Formula; Symmetry; System; Functional; Remark; ω_max(Γ) [cm^-1]
NaH3N3C3O3Cl; R3m; -2.25% biaxial strain in the (0001) plane, other dimensions held; r²SCAN; without LO-TO splitting; 3278
Ag3VS3Se; R3m; -; HSE06; without LO-TO splitting; 415
Cr3Si; Fm-3m; on the lattice of Co3Si; MACE-MPA-0 (machine-learned potential); without LO-TO splitting; 352
Co; R-3m; -; HSE06; "doubtful: the run may have ended in a false, metastable or unconverged electronic or spin state; without LO-TO splitting"; 259
TaW3Si8; Pmmm; -; MACE-MPA-0 (machine-learned potential); without LO-TO splitting; 406
WAlS4; Cmmm; +3.6% shear strain between [100] and [001]; HSE06; without LO-TO splitting; 462
intermetallic CsCdBi; P4/nmm; -; PET-MAD-S 1.6 (machine-learned potential); without LO-TO splitting; 118
magnesium aluminum selenide (MgAl2Se4); R-3m; -; r2SCAN+D3(BJ); without LO-TO splitting; 483
gallium lead bromide (Ga2PbBr6); R3; (0001) in-plane biaxial strain of -1.5%; HSE06+D3; without LO-TO splitting; 314
tantalum diphosphide; P6/mmm; -; PET-MAD-S 1.6 (machine-learned potential); "doubtful: it relaxed to a cell whose proportions differ from the given one's by over 8%; without LO-TO splitting"; 245
ordered Sn0.125Ge0.25Si0.625; Pmm2; -; MACE-MPA-0 (machine-learned potential); without LO-TO splitting; 395
ordered Si0.5Ge0.125Sn0.375; Cm; -1% uniaxial deformation along [100]; r²SCAN; without LO-TO splitting; 423